Simulation summary

With PBEsol ΔSCF on r2SCAN+rVV10 geometries, we obtain for a Si atom (in Cl2Si; bonded to 2 Cl, and to C and Si of the surface) of reacted SiCl2 (turned into CH3Cl2Si (with CH3 from the slab, on Si)) on (101)-oriented α-cristobalite SiO2 with surface concentrations of 2.4 × 10¹⁴ OSi(CH3)3/cm² and 2.4 × 10¹⁴ OH/cm² (0.61 nm⁻² coverage) (remark: not checked against measurements; one of several forms of this termination; other products may be lower) an EB(Si 2p3/2) − EB(Si 2p3/2 of Si bonded to 2 Cl in gas-phase SiCl2) of -2.89 eV.
With HSE06 ΔSCF on r2SCAN+rVV10 geometries, we obtain for a Si atom (in C4H13N2Si; bonded to H and 2 N, and to O of the surface) of the adsorbed product of the step SiH(NMe2)3 → SiH(NMe2)2* + NMe2* on ZnO(10-10) (wurtzite, clean surface) (0.75 nm⁻² coverage) (remark: not checked against measurements; the product may have lower forms) a Si 2p3/2 binding energy shift referenced to Si bonded to H and 3 N in gaseous SiH(NMe2)3 of 1.10 eV.
Calculations on a Si atom (bonded to 3 H and N, and to 2 Cu of the surface) of intact adsorbed SiH3(NEt2) on bare Cu(111) slab (1.14 nm⁻² coverage) with RPBE ΔSCF on r2SCAN+rVV10 geometries (remark: not checked against measurements) yield a core-level Si 2p3/2 binding-energy shift (relative to Si bonded to 3 H and N in gaseous SiH3(NEt2), after adding the adsorbate-free surface's work function) of -1.29 eV.
Calculations on a Si atom (in a molecule with no bond to the surface; bonded to O and 3 C) of intact adsorbed SiMe3(OMe) on (0001) face of ruthenium with 25% of its hcp hollows filled by oxygen in a 2×2 superstructure (0.99 nm⁻² coverage) with RPBE ΔSCF on r2SCAN+rVV10 geometries (remark: not checked against measurements; the hole is probably overscreened in this small cell) yield a core-level Si 2p3/2 binding-energy shift (relative to Si bonded to O and 3 C in gaseous SiMe3(OMe), after adding the adsorbate-free surface's work function) of -0.22 eV.
Calculations on a Si atom (in Cl3Si; bonded to 3 Cl, and to Hf of the surface) of the adsorbed product of the step SiCl3* → SiCl2* + Cl* (earlier: Si2Cl6 dissociates at its bond to SiCl3; SiCl3 = trichlorosilyl) on bare m-HfO2(-111) surface (0.76 nm⁻² coverage) with PBEsol ΔSCF on r2SCAN+rVV10 geometries (remark: not checked against measurements; the product may have lower forms) yield a Si 2p3/2 core-level shift with respect to Si bound to 3 Cl and another Si in gaseous Si2Cl6 of -2.28 eV.
With HSE06 ΔSCF on r2SCAN+rVV10 geometries, we obtain for a Si atom (in SiH3; bonded to 3 H, and to O of the surface) of the adsorbed product of the step O-H* + SiH3(NiPr2) → O-SiH3* + HNiPr2 on (110) surface of GaAs with one OH group bound to each outermost gallium atom and one hydrogen atom to each outermost arsenic atom (0.74 nm⁻² coverage) (remark: not checked against measurements; the surface is metastable, as it has a lower form; the product may have lower forms) a ΔEB(Si 2p3/2) relative to gaseous SiH3(NiPr2) (reference Si bound to 3 H and N) of -0.59 eV.
With r2SCAN ΔSCF on r2SCAN+rVV10 geometries, we obtain for a Si atom (bonded to 2 H and 2 Cl) of intact adsorbed SiH2Cl2 on bare anatase TiO2(101) (coverage 0.86 per nm²) (remark: not checked against measurements; at best metastable, as a reacted form is lower) a Si 2p3/2 XPS chemical shift vs. Si bonded to 2 H and 2 Cl in SiH2Cl2 vapor of -0.47 eV, a ΔEB(Si 2p3/2), initial-state part (vs. Si bound to 2 H and 2 Cl in gas-phase SiH2Cl2) of 0.75 eV and an electronic relaxation component of the Si 2p3/2 core-electron binding energy (CEBE) shift from Si coordinated by 2 H and 2 Cl in gas-phase SiH2Cl2 of -1.22 eV.
Calculations on a Si atom (bonded to 3 O and C) of intact adsorbed (3-aminopropyl)triethoxysilane on OH-terminated amorphous Al2O3 (7.2 OH nm⁻²) (0.45 nm⁻² coverage) with PBEsol ΔSCF on r2SCAN+rVV10 geometries (remark: not checked against measurements; one small patch, and a learned potential made the glass; the surface is metastable, as it has a lower form) yield a core-level Si 2p3/2 binding-energy shift (relative to Si bonded to 3 O and C in gaseous APTES) of 0.26 eV.
Calculations on a Si atom (in C4H12NSi; bonded to N and 2 C, and to 2 Ta of the surface) of reacted SiMe3(NMe2) (split into C4H12NSi (on Ta), CH2 (on Ta) and H (on Ta)) on bare θ-TaN(0001), ending in Ta (coverage 1.12 per nm²) with PBEsol ΔSCF on r2SCAN+rVV10 geometries (remark: not checked against measurements; the surface is metastable, as it has a lower form; other products may be lower) yield a core-level Si 2p3/2 binding-energy shift (relative to Si bonded to N and 3 C in gaseous SiMe3(NMe2), after adding the adsorbate-free surface's work function) of -0.51 eV.